DFT results

When a vanadium-on-boron substitution in BN [F-43m] (charge 0, spin 1, about Td symmetry, nucleus: B with 4 N at 1.55 to 1.57 Å, 4.44 Å from the atom with the most spin, mean of 12 alike) is calculated with DD-PBE0 on HSE06 geometries, the isotropic ¹¹B hyperfine coupling a is 0.13 MHz, the axial ¹¹B hyperfine coupling b (A∥ = a + 2b) is 0.27 MHz, the quadrupole coupling eQVzz/h of ¹¹B is -0.10 MHz and the net spin on the atom (in its Voronoi cell) is 0.000 electrons.